At the rev-vdW-DF2 level, hexagonal MoSi2(10-11), Si-terminated, with one Si at 0.6 Å depth replaced by Ag (remark: this method missed its lab check on pure metals) shows a substitution energy (Ag taken from solid Ag, Si returned to solid Si) of 0.92 eV and a segregation energy (from the like site 4.5 Å deep, negative if this site is favored) of -1.50 eV.
According to BEEF-vdW on rescaled rev-vdW-DF2 geometries, Rh-doped Ru(0001) (one substitutional dopant, site 4.2 Å below the surface) (remark: the same calculation in rev-vdW-DF2 missed its lab check on pure metals) has a substitution energy (Rh taken from solid Rh, Ru returned to solid Ru) of -0.03 eV.